formula & space group & method & result \\
\hline
RuBi$_4$Br$_2$ & #12 & r2SCAN+rVV10 & elastic constant (C46) 0.1 GPa \\
Ba$_3$In$_2$(PO$_4$)$_4$ & #14 & DFT (r2SCAN) & elastic constant (C44) 28.5 GPa; elastic constant (C55) 45.0 GPa; elastic constant (C66) 57.0 GPa; elastic constant (C15) 3.5 GPa; elastic constant (C25) 8.0 GPa; elastic constant (C35) 0.8 GPa \\
ZnNiP$_2$O$_7$ & #2 & r2SCAN+U & elastic constant (C45) -8.3 GPa; elastic constant (C46) 2.3 GPa; elastic constant (C56) -1.9 GPa \\
C$_{26}$H$_{16}$N$_4$O$_4$ & #2 & r2SCAN+rVV10 & elastic constant (C44) 9.5 GPa; elastic constant (C55) 10.5 GPa; elastic constant (C66) 9.5 GPa; elastic constant (C14) 0.4 GPa; elastic constant (C15) 5.3 GPa; elastic constant (C16) -2.0 GPa \\